Ti2SrH6 in No. 8 | r²SCAN | enthalpy of formation: -0.53 eV/atom
TaB6 in No. 164 | r²SCAN | enthalpy of formation: -0.14 eV/atom